DFT results

With vdW-DF2, we obtain for an atomically thin sheet of TlCrO2Cl2 [Pmm2] (2 layers) (remark: doubtful) a workfunction of 6.80 eV.

With LDA, we obtain for the (110) surface of ordered Hf0.5Zr0.5O2 [I41/amd] (7.1 Å film) a conduction band minimum below the vacuum level of 2.35 eV.

With r2SCAN+D3(BJ)-ATM, we obtain for TiNb5Ge2 [Amm2] a density of states within about 0.4 eV of the Fermi energy of 0.692 states/eV per atom and a ΔE_mix vs. Cmcm Ti3Ge and Cmcm Nb3Ge of 31.45 meV/atom.

With SOGGA, we obtain for Sr3Al11 [C2/m] a density of states within about 0.4 eV of the Fermi energy of 0.382 states/eV per atom.

Calculations on Hg3SSeTe [Imm2] with LDA yield a calculated electronic band gap of 0.00 eV.

Calculations on the (110) surface of Ti4Ta4W3 [C2/m] (13.4 Å film) with r2SCAN+SOC (remark: doubtful: it includes the strain energy of another functional's geometry) yield a surface energy γ of 2.74 J/m².

Calculations on a neutral zinc vacancy (site 2 of 2) in Mg2Zn2STe3 [Pm] (32-atom cell) with r2SCAN+D3(BJ)-ATM (remark: doubtful: the moment doesn't fit the electron count, so bands are partly filled on this k-mesh) yield a calculated width of the largest electronic gap close to E_F of 2.045 eV and a calculated electronic gap between occupied and empty levels of 0.000 eV.

With r²SCAN, we obtain for SrHBr2 [Pm] a D_calc of 3.872 g/cm³, a mean nearest-neighbour (NN) spacing of 2.422 angstrom, a lattice parameter along the a axis of 5.935 angstrom, a cell length b of 4.706 angstrom, a c of 8.073 angstrom and a lattice parameter β (conventional cell) of 109.1 deg.

With r2SCAN+D3(BJ)-ATM, we obtain for a sheet of AgAuCl4 a conduction band minimum below the vacuum level of 5.77 eV.

With r²SCAN, we obtain for a neutral Ti vacancy (site 3 of 4) in Ti8CN3 [P-4m2] (24-atom cell) a density of states within about 0.4 eV of the Fermi energy of 0.617 states/eV per atom.

Calculations on niobium substituting for vanadium in TiVMo6 [P4/mmm] (1 in 4) with HSE06 yield a density of states within about 0.4 eV of the Fermi energy of 0.518 states/eV per atom.

Calculations on OsOBrCl [C2/c] with TM (remark: doubtful: it includes the strain energy of another functional's geometry) yield a formation energy of -0.62 eV per atom.

Calculations on Si2OSe3 [C2/m] with rVV10 yield a mean atomic volume of 24.2 Å³/atom.

Calculations on the (110) surface of Tl5Br4I [C2/m] (8.9 Å film) with r²SCAN yield a calculated electronic band gap of 3.09 eV.

With HSE06, we obtain for Ge substituting for C in Ti3SiCN [P-3m1] (1 in 8) (remark: doubtful: it includes the strain energy of another functional's geometry) an energy of substitution of 4.92 eV.

Calculations on NbFePd14 [P4/mmm] with r²SCAN yield a lattice parameter along the a axis of 5.539 angstrom and a c of 7.776 angstrom.

Calculations on the (001) surface of Ru5PdGa6 [Immm] (19.1 Å film) with HSE06 yield a calculated electronic band gap of 0.00 eV.

Calculations on a substitutional titanium dopant in body-centered cubic V (3.12% Ti) with r2SCAN-L yield a density of states within about 0.4 eV of the Fermi energy of 1.689 states/eV per atom.

Calculations on Hf substituting for Ti (site 1 of 2) in Ti3V2CrC6 [C2/m] (1 in 6) with HSE06 (remark: doubtful: the cell isn't fully relaxed) yield a density of states within about 0.4 eV of the Fermi energy of 0.170 states/eV per atom, a degree of spin polarisation around E_F of -21.30 %, a total spin moment per cell of 4.778 μB and a largest on-site spin moment of 2.273 μB.

Calculations on the (110) surface of La6Co2N [C2/m] (11.2 Å film) with PBEsol yield a density of states within about 0.2 eV of the Fermi energy of 1.022 states/eV per atom.

Calculations on Li2MgIr [P-43m] with LDA yield a density of states within about 0.4 eV of the Fermi energy of 0.334 states/eV per atom.

Calculations on the (110) surface of Ni5Cu [P4/mmm] (5.2 Å film) with PBEsol yield a density of states within about 0.2 eV of the Fermi energy of 1.675 states/eV per atom, a degree of spin polarisation around E_F of -70.06 % and a largest on-site spin moment of 0.788 μB.

With LDA, we obtain for Sc5GeS5 [C2/m] a calculated electronic band gap of 0.00 eV.

With DD-r2SCANH, we obtain for a neutral native niobium interstitial in AsNbO4 [P-1] (36-atom cell) (remark: doubtful) a calculated width of the largest electronic gap close to E_F of 2.344 eV.